PBEsol predicts that Pd₄LaBaGeSi₃(0 0 1) surface in P4/nmm has a specific surface energy of 0.8 J/m2. r2SCAN predicts that the (010) surface of PrPdGa2 in Cmcm has a specific surface energy of 1.0 J/m2. r2SCAN gives Ga₂Ni₃GeSi₃(0 3 1) surface in Pmmn (spin polarisation off) a specific surface energy of 1.2 J/m2. r2SCAN predicts that Zr₅Ge₂(4 0 -1) surface in C2/c has a specific surface energy of 1.9 J/m2. r2SCAN+rVV10 gives WTa₂Na₈Se₁₂(3 1 0) surface in Cc a specific surface energy of 0.3 J/m2. r2SCAN+rVV10 gives the (110) surface of Cs2AuH2 in P21/m (remark: perhaps lowered by a distortion) a specific surface energy of 0.2 J/m2. r2SCAN predicts that Mg₄KP₃(10-14) surface in R-3m has a specific surface energy of 0.6 J/m2. r2SCAN gives zinc gallate spinel(1 0 0) surface (remark: may be polar) a specific surface energy of 1.9 J/m2. r2SCAN predicts that AlCoMnTa(3 3 1) surface in F-43m (spin polarisation off) (remark: may be polar) has a specific surface energy of 3.3 J/m2. r2SCAN gives Ir₂RuTi₂GeSi(1 0 -1) surface in Cc (remark: may be polar) a specific surface energy of 2.3 J/m2. r2SCAN+rVV10 gives SnCd₁₄Te₁₆(0 0 1) surface in I-42m a specific surface energy of 0.4 J/m2. r2SCAN predicts that lithium magnesium phosphate(01-12) surface in R3 (remark: perhaps lowered by a distortion) has a specific surface energy of 1.0 J/m2. r2SCAN+rVV10 predicts that BiRh₂(10-10) surface in P6₃/mmc (remark: perhaps lowered by a distortion) has a specific surface energy of 1.3 J/m2. r2SCAN gives ordered K₀.₁₂₅Na₀.₈₇₅(1 0 0) surface in Fm-3m a specific surface energy of 0.2 J/m2. r2SCAN+rVV10 predicts that BiRu₄Zr₃(1 0 0) surface in P4/mmm has a specific surface energy of 1.8 J/m2. PBEsol predicts that RbLaO₄C(10-10) surface in P-6m2 has a specific surface energy of 0.5 J/m2. r2SCAN gives Ga₄PtRu₂(1 1 0) surface in I4/mmm a specific surface energy of 1.3 J/m2. r2SCAN predicts that Ca₂₃GeSb₈B₈O₂₄(0001) surface in P3 (remark: may be polar) has a specific surface energy of 1.2 J/m2. PBEsol gives Ti₃C(10-13) surface in P-3m1 a specific surface energy of 2.2 J/m2. r2SCAN predicts that Pt₂Fe₃La(11-21) surface in P6/mmm has a specific surface energy of 1.5 J/m2. PBEsol gives ordered Cd₁.₅Zn₀.₅Nb₂O₇(1 0 0) surface in C2 a specific surface energy of 1.2 J/m2. PBEsol gives the (0001) surface of Co2Ga2SnGe in R3m (no spin) a specific surface energy of 0.9 J/m2. r2SCAN gives La₃₂BaCsAs₃₀(1 0 0) surface in P422 a specific surface energy of 0.7 J/m2. r2SCAN gives the (11-20) surface of SnGe3Te4 in R3m a specific surface energy of 0.3 J/m2.